Computed values

We ran r²SCAN on Au₂O₂(SO₄) in Pc, no. 7 and found that its rigidity modulus is 25.8 GPa, its elastic modulus is 65.2 GPa, its negative ratio of transverse to axial strain is 0.27, its mass per unit volume is 7.15 g/cm³, its bulk modulus B is 37.6 GPa and its universal anisotropy index A^U is 3.5.

We ran r²SCAN on intermetallic TaNi₂Ir in Cmcm, no. 63 and found that its R at λ = 450 nm is 62 %, its R at λ = 550 nm is 60 %, its R at λ = 633 nm is 60 % and its R at λ = 650 nm is 60 %.